{"compound": "cobalt monosilicide", "space_group": "P213, no. 198", "system": "O atoms dispersed at random in the lattice interstices, c = 12.0/100 per lattice site, FM starting guess", "method": "DFT-PBEsol", "remark": "a cell changed shape, which a film might not allow; not fully relaxed", "DOS at EF [states/(eV atom)]": 0.45}
{"compound": "W", "space_group": "Im-3m", "system": "randomly placed Mg atoms on W sites, 3.0 per 100 lattice sites", "method": "r2SCAN on PBEsol geometries", "DOS at EF [states/(eV atom)]": 0.39}
{"compound": "tungsten carbide", "space_group": "P-6m2, no. 187", "system": "freestanding (0001) thin film (t = 1.28 nm), thickness 9 atomic layers, two W-terminated surfaces, plus an ordered top-side H adlayer, areal density 6.8 at./nm²", "method": "RPBE on rescaled r2SCAN geometries", "electronic density of states D(EF) per atom of the conducting material [states/(eV atom)]": 0.286}
{"compound": "amorphous-phase Co50Mo50", "system": "quenched from the melt, started from a ferromagnetic spin configuration", "method": "DFT-PBEsol", "remark": "a learned potential made the glass", "density of states at the Fermi energy N(EF) [states/(eV atom)]": 1.1}
{"compound": "zirconium disilicide", "space_group": "Cmcm, no. 63", "system": "freestanding nanowire (growth direction [100], diameter 0.83 nm), 12 atoms/cell, cell formula Zr4Si8", "method": "PBEsol + non-self-consistent spin-orbit coupling on rescaled r2SCAN geometries", "remark": "partly reconstructed from the ideal cut", "DOS at EF [states/(eV atom)]": 0.340}
{"compound": "copper dialuminide", "space_group": "I4/mcm, no. 140", "system": "randomly distributed Rh_Cu substitutional defects, 9% of Cu sites, equivalent to 2.9 per 100 total lattice sites", "method": "r2SCAN on PBEsol geometries", "DOS at EF [states/(eV atom)]": 0.33}
{"compound": "tantalum nitride", "space_group": "Fm-3m, no. 225", "system": "freestanding (111) thin film (t = 0.64 nm), 5-layer slab, Ta-terminated on both sides", "method": "RPBE on rescaled r2SCAN geometries", "DOS at EF [states/(eV atom)]": 0.434}
{"compound": "Pt2Al3", "space_group": "P-3m1, no. 164", "system": "freestanding nanowire (growth direction [2-1-10], diameter 1.18 nm), 29 atoms/cell, cell formula Al17Pt12", "method": "PBEsol + non-self-consistent spin-orbit coupling on rescaled r2SCAN geometries", "remark": "partly reconstructed from the ideal cut", "DOS at EF [states/(eV atom)]": 0.346}
{"compound": "ScAl", "space_group": "Pm-3m", "system": "free-standing 0.64 nm diameter [110] nanowire, 8 atoms per repeat, as Al4Sc4", "method": "DFT-r2SCAN", "remark": "magnetic here, unlike the bulk, perhaps spuriously; another spin state competes", "DOS at EF [states/(eV atom)]": 0.626}
{"compound": "tetragonal titanium trialuminide", "space_group": "#139", "system": "chlorine atoms randomly occupying aluminum lattice sites, D022 structure, 6.2 per 100 lattice sites, or 8% of the Al sites", "method": "LDA on PBEsol geometries", "DOS at EF [states/(eV atom)]": 0.45}
{"compound": "nickel monoaluminide", "space_group": "Pm-3m, no. 221", "system": "randomly distributed Si_Al substitutional defects, 50% of Al sites, equivalent to 25.0 per 100 total lattice sites", "method": "r2SCAN on PBEsol geometries", "DOS at EF [states/(eV atom)]": 0.25}
{"compound": "Al3Hf", "space_group": "I4/mmm, no. 139", "system": "freestanding (112) thin film (t = 0.94 nm), D0_22 structure, 4 atomic layers thick", "method": "PBEsol on rescaled r2SCAN geometries", "DOS at EF [states/(eV atom)]": 0.440}
{"compound": "diplatinum silicide", "space_group": "I4/mmm, no. 139", "system": "freestanding (101) thin film (t = 0.66 nm), 6 atomic layers, Pt termination top and bottom, bulk-truncated d12(Pt–Si) = 0.82 Å", "method": "PBEsol on rescaled r2SCAN geometries", "DOS at EF [states/(eV atom)]": 0.215}
{"compound": "tantalum", "space_group": "Im-3m, no. 229", "system": "randomly distributed Mo_Ta substitutional defects, defect-to-lattice-site ratio 6.0:100", "method": "r2SCAN on PBEsol geometries", "DOS at EF [states/(eV atom)]": 1.1}
{"compound": "TiSi2", "space_group": "Fddd", "system": "randomly placed Ag atoms on Ti sites, 11.9 per 100 lattice sites, or 36% of the Ti sites", "method": "LDA on PBEsol geometries", "DOS at EF [states/(eV atom)]": 0.38}
{"compound": "nickel monosilicide", "space_group": "Pnma, no. 62", "system": "randomly distributed Ir_Ni substitutional defects, 24% of Ni sites, equivalent to 12.0 per 100 total lattice sites", "method": "DFT-PBEsol", "DOS at EF [states/(eV atom)]": 0.26}
{"compound": "molybdenum disilicide", "space_group": "I4/mmm, no. 139", "system": "freestanding (110) thin film (t = 2.94 nm), 13 atomic layers thick, top surface covered by an ordered hydrogen overlayer at 5.6 atoms nm⁻²", "method": "DFT-r2SCAN", "electronic density of states D(EF) per atom of the conducting material [states/(eV atom)]": 0.179}
{"compound": "amorphous-phase Ni36Al54O10", "system": "melt-quench model", "method": "DFT-PBEsol", "remark": "its elements have begun to separate, so it may depend on the cell's size; a learned potential made the glass", "density of states at the Fermi energy N(EF) [states/(eV atom)]": 0.33}
{"compound": "PtAl2", "space_group": "Fm-3m", "system": "free-standing 1.14 nm diameter [110] nanowire, 25 atoms per repeat, as Al16Pt9", "method": "PBEsol + non-self-consistent spin-orbit coupling on rescaled r2SCAN geometries", "DOS at EF [states/(eV atom)]": 0.298}
{"compound": "amorphous-phase Ru65Mo35", "system": "melt-quench model", "method": "LDA on PBEsol geometries", "remark": "a learned potential made the glass", "density of states at the Fermi energy N(EF) [states/(eV atom)]": 0.92}
{"compound": "cobalt", "space_group": "Fm-3m, no. 225", "system": "freestanding (100) thin film (t = 2.94 nm), 17-layer slab", "method": "RPBE on rescaled PBEsol geometries", "remark": "a lower magnetic state may have been missed", "DOS at EF [states/(eV atom)]": 1.21}